DFT results

1. Zr2Cr3Ir (space group R-3m, No. 166): SevenNet-l3i5 (machine-learned potential) Hill shear modulus 45.19 GPa, VRH Young's modulus 125.2 GPa, stiffness matrix element C11 244.3 GPa, stiffness matrix element C12 162.7 GPa, stiffness matrix element C13 137.3 GPa, stiffness matrix element C33 281.3 GPa
2. In2AlGaTe4 (space group P1, No. 1): DFT-r2SCAN Hill shear modulus 12.91 GPa, VRH Young's modulus 31.47 GPa, ν_VRH 0.219, longitudinal wave velocity of the polycrystalline aggregate 2.599 km s⁻¹, transverse acoustic velocity vT in polycrystalline form 1.559 km s⁻¹
3. Nb2Ru3Al (space group Cmmm, No. 65): SevenNet-l3i5 (machine-learned potential) (remark: doubtful: it relaxed to a cell whose proportions differ from the given one's by over 8%) Hill shear modulus 47.41 GPa, VRH Young's modulus 133.4 GPa, ν_VRH 0.407, longitudinal wave velocity of the polycrystalline aggregate 5.682 km s⁻¹, transverse acoustic velocity vT in polycrystalline form 2.254 km s⁻¹, θD from elastic constants 306.3 K
4. CsRbTlInTe2 (space group Pm): PET-OMat-S (machine-learned potential) Hill shear modulus 3.37 GPa, VRH Young's modulus 9.06 GPa, highest zone-center phonon frequency of the computed cell 113.5 1/cm, mixing enthalpy with respect to Pm Cs2TlInTe2 and Pm Rb2TlInTe2 -0.352 meV atom⁻¹, ν_VRH 0.345, longitudinal wave velocity of the polycrystalline aggregate 1.726 km s⁻¹
5. SrCaO4 (space group C2, No. 5): PET-OMat-S (machine-learned potential) Hill shear modulus 37.77 GPa, VRH Young's modulus 97.63 GPa, ν_VRH 0.292, longitudinal wave velocity of the polycrystalline aggregate 5.905 km s⁻¹, transverse acoustic velocity vT in polycrystalline form 3.198 km s⁻¹, θD from elastic constants 437.1 K
6. CaScLi2Ga2 (space group P-3m1, No. 164): MACE-MPA-0 (machine-learned potential) Hill shear modulus 21.32 GPa, VRH Young's modulus 53.36 GPa, stiffness matrix element C11 78.44 GPa, stiffness matrix element C12 25.53 GPa, stiffness matrix element C13 16.64 GPa, stiffness matrix element C33 54.49 GPa
7. ScInO3 (space group Pna21, No. 33): MACE-MPA-0+D3(BJ) (machine-learned potential) Hill shear modulus 75.90 GPa, VRH Young's modulus 198.3 GPa, highest zone-center phonon frequency of the computed cell 615.3 1/cm, ν_VRH 0.306, longitudinal wave velocity of the polycrystalline aggregate 6.860 km s⁻¹, transverse acoustic velocity vT in polycrystalline form 3.627 km s⁻¹
8. rhombohedral BaTiO3, at 15 gigapascals: DFT-r2SCAN Hill shear modulus 145.0 GPa, VRH Young's modulus 363.2 GPa, stiffness matrix element C11 440.4 GPa, stiffness matrix element C12 148.3 GPa, stiffness matrix element C13 144.2 GPa, stiffness matrix element C33 443.3 GPa [measured: BaTiO3 (P4mm) at ambient pressure: shear modulus = 37 GPa (298 K), Young's modulus = 110 GPa (298 K, poled ceramic)]
9. Ta2MnRu (space group Fm-3m, No. 225): PET-OMat-S (machine-learned potential) Hill shear modulus 77.73 GPa, VRH Young's modulus 210.5 GPa, stiffness matrix element C11 347.3 GPa, stiffness matrix element C12 187.1 GPa, stiffness matrix element C44 76.17 GPa, ν_VRH 0.354
10. PtRh2Cu (space group Cmmm, No. 65): PET-MAD-S 1.6 (machine-learned potential) Hill shear modulus 93.75 GPa, VRH Young's modulus 246.5 GPa, ν_VRH 0.315, longitudinal wave velocity of the polycrystalline aggregate 4.971 km s⁻¹, transverse acoustic velocity vT in polycrystalline form 2.585 km s⁻¹, θD from elastic constants 359.6 K
11. Cs2Rb2BeAsP (space group R3m, No. 160): PET-OMAD-S (machine-learned potential) Hill shear modulus 5.31 GPa, VRH Young's modulus 14.31 GPa, highest zone-center phonon frequency of the computed cell 812.6 1/cm, ν_VRH 0.348, longitudinal wave velocity of the polycrystalline aggregate 2.578 km s⁻¹, transverse acoustic velocity vT in polycrystalline form 1.245 km s⁻¹
12. Li4Cu (space group I4/mmm, No. 139): MACE-MPA-0 (machine-learned potential) Hill shear modulus 7.97 GPa, VRH Young's modulus 20.96 GPa, stiffness matrix element C11 33.11 GPa, stiffness matrix element C12 6.79 GPa, stiffness matrix element C13 17.09 GPa, stiffness matrix element C33 21.15 GPa
13. HfZr2Ir6Pt3 (space group C2/m, No. 12): SevenNet-0 (machine-learned potential) Hill shear modulus 55.33 GPa, VRH Young's modulus 154.9 GPa, highest zone-center phonon frequency of the computed cell 173.3 1/cm, mixing enthalpy with respect to P4/mmm ZrIr2Pt and P4/mmm HfIr2Pt -2.102 meV atom⁻¹, ν_VRH 0.400, longitudinal wave velocity of the polycrystalline aggregate 4.273 km s⁻¹
14. Zr2Ni2Ga (space group Cmmm): SevenNet-l3i5 (machine-learned potential) Hill shear modulus 24.54 GPa, VRH Young's modulus 68.88 GPa, ν_VRH 0.404, longitudinal wave velocity of the polycrystalline aggregate 4.483 km s⁻¹, transverse acoustic velocity vT in polycrystalline form 1.803 km s⁻¹, θD from elastic constants 240.0 K
15. Cs2Na2HgP2 (space group R-3m): BLYP+D3(BJ) Hill shear modulus 3.68 GPa, VRH Young's modulus 10.26 GPa, stiffness matrix element C11 26.98 GPa, stiffness matrix element C12 9.59 GPa, stiffness matrix element C13 12.80 GPa
16. Sc3Ru2Tl (space group P4/mmm, No. 123): PET-OMAD-S (machine-learned potential) Hill shear modulus 50.14 GPa, VRH Young's modulus 129.4 GPa, stiffness matrix element C11 218.3 GPa, stiffness matrix element C12 56.74 GPa, stiffness matrix element C13 74.48 GPa, stiffness matrix element C33 114.8 GPa
17. Pd5PtCu2 (space group I4/mmm, No. 139): PET-OMat-S (machine-learned potential) Hill shear modulus 50.80 GPa, VRH Young's modulus 138.9 GPa, highest zone-center phonon frequency of the computed cell 249.4 1/cm, mixing enthalpy with respect to Pm-3m Pd3Cu and Pm-3m Pt3Cu -3.991 meV atom⁻¹, ν_VRH 0.368, longitudinal wave velocity of the polycrystalline aggregate 4.457 km s⁻¹
18. Cd6S3Se2Te (space group C2/m, No. 12): PET-MAD-S 1.6 (machine-learned potential) Hill shear modulus 29.49 GPa, VRH Young's modulus 77.21 GPa, ν_VRH 0.309, longitudinal wave velocity of the polycrystalline aggregate 4.043 km s⁻¹, transverse acoustic velocity vT in polycrystalline form 2.125 km s⁻¹, θD from elastic constants 251.1 K
19. Ga2TeS (space group C2/m, No. 12): rVV10 Hill shear modulus 14.59 GPa, VRH Young's modulus 37.23 GPa, highest zone-center phonon frequency of the computed cell 307.7 1/cm, ν_VRH 0.276
20. BiAsSe3 (space group R3m, No. 160): MACE-MPA-0+D3(BJ) (machine-learned potential) Hill shear modulus 18.93 GPa, VRH Young's modulus 49.65 GPa, stiffness matrix element C11 82.66 GPa, stiffness matrix element C12 33.05 GPa, stiffness matrix element C13 32.08 GPa, stiffness matrix element C33 48.80 GPa
21. AuAg2Sn (space group P4/mmm): PET-OMat-S (machine-learned potential) Hill shear modulus 11.21 GPa, VRH Young's modulus 32.10 GPa, stiffness matrix element C11 94.30 GPa, stiffness matrix element C12 81.42 GPa, stiffness matrix element C13 65.18 GPa, stiffness matrix element C33 97.92 GPa
22. A15 Nb3Ir: PET-OMAD-S (machine-learned potential) Hill shear modulus 85.28 GPa, VRH Young's modulus 224.8 GPa, stiffness matrix element C11 358.0 GPa, stiffness matrix element C12 129.7 GPa, stiffness matrix element C44 70.07 GPa, highest zone-center phonon frequency of the computed cell 275.7 1/cm
23. Sc2InF7 (space group Cmmm, No. 65): SevenNet-0 (machine-learned potential) Hill shear modulus 34.21 GPa, VRH Young's modulus 88.60 GPa, ν_VRH 0.295, longitudinal wave velocity of the polycrystalline aggregate 5.608 km s⁻¹, transverse acoustic velocity vT in polycrystalline form 3.024 km s⁻¹, θD from elastic constants 407.6 K
24. BaMg2Zn2 (space group I4/mmm): PET-MAD-S 1.6 (machine-learned potential) Hill shear modulus 11.86 GPa, VRH Young's modulus 31.62 GPa, stiffness matrix element C11 37.00 GPa, stiffness matrix element C12 29.98 GPa, stiffness matrix element C13 26.74 GPa, stiffness matrix element C33 42.13 GPa
25. Mo6SnPt (space group Pm-3): DFT-r2SCAN Hill shear modulus 107.9 GPa, VRH Young's modulus 284.1 GPa, highest zone-center phonon frequency of the computed cell 247.5 1/cm, mixing enthalpy with respect to Pm-3n Mo3Sn and Pm-3n Mo3Pt -9.945 meV atom⁻¹, ν_VRH 0.316, longitudinal wave velocity of the polycrystalline aggregate 5.899 km s⁻¹
26. Mg5Zr3 (space group I4/mmm): PET-OMAD-S (machine-learned potential) Hill shear modulus 28.26 GPa, VRH Young's modulus 73.29 GPa, stiffness matrix element C11 76.65 GPa, stiffness matrix element C12 53.91 GPa, stiffness matrix element C13 49.06 GPa, stiffness matrix element C33 83.75 GPa
27. Hg3Zn2Se5 (space group Imm2): PET-MAD-S 1.6 (machine-learned potential) Hill shear modulus 18.84 GPa, VRH Young's modulus 50.41 GPa, ν_VRH 0.338, longitudinal wave velocity of the polycrystalline aggregate 3.311 km s⁻¹, transverse acoustic velocity vT in polycrystalline form 1.639 km s⁻¹, θD from elastic constants 183.3 K
28. BaSr2CaS4 (space group P2/m, No. 10): PET-OMat-S (machine-learned potential) Hill shear modulus 30.47 GPa, VRH Young's modulus 75.36 GPa, highest zone-center phonon frequency of the computed cell 257.6 1/cm, ν_VRH 0.236, longitudinal wave velocity of the polycrystalline aggregate 5.002 km s⁻¹, transverse acoustic velocity vT in polycrystalline form 2.938 km s⁻¹
29. RbLiCdTe2 (space group I-4m2, No. 119): PET-OMAD-S (machine-learned potential) Hill shear modulus 10.33 GPa, VRH Young's modulus 26.40 GPa, stiffness matrix element C11 44.37 GPa, stiffness matrix element C12 7.42 GPa, stiffness matrix element C13 11.04 GPa, stiffness matrix element C33 31.47 GPa
30. Mg3Cd3SeTe5 (space group P3m1, No. 156): PET-MAD-S 1.6 (machine-learned potential) Hill shear modulus 10.72 GPa, VRH Young's modulus 29.38 GPa, stiffness matrix element C11 52.26 GPa, stiffness matrix element C12 31.53 GPa, stiffness matrix element C13 27.37 GPa, stiffness matrix element C33 63.29 GPa
31. Al6PAs3Sb2 (space group P-4m2, No. 115): PET-OMat-S (machine-learned potential) Hill shear modulus 34.97 GPa, VRH Young's modulus 88.23 GPa, stiffness matrix element C11 115.6 GPa, stiffness matrix element C12 24.40 GPa, stiffness matrix element C13 45.75 GPa, stiffness matrix element C33 92.35 GPa
32. Ca2V2O7 (space group C2/m, No. 12): PET-OMAD-S (machine-learned potential) Hill shear modulus 28.96 GPa, VRH Young's modulus 77.00 GPa, highest zone-center phonon frequency of the computed cell 910.9 1/cm, ν_VRH 0.330, longitudinal wave velocity of the polycrystalline aggregate 6.111 km s⁻¹, transverse acoustic velocity vT in polycrystalline form 3.081 km s⁻¹